{"compound": "an As vacancy near the interface of Al2O3 on As-terminated In0.5Ga0.5As(001)", "system": "9.7 Å into the In0.5Ga0.5As from interface 1, the upper As-terminated (001) face of In0.5Ga0.5As against Al2O3, at a site bonded to 2 Ga + 2 In", "method": "HSE", "remark": "one site in one model; one charge is only metastable; this method missed its lab check; includes rebonding", "vertical level above valence band of In0.5Ga0.5As (charge +2 to +1) [eV]": 0.11, "relaxation energy after the vertical transition (charge +2 to +1) [eV]": 0.69, "mass-weighted displacement ΔQ between the charge states (+2/+1) [amu^½ Å]": 7.9}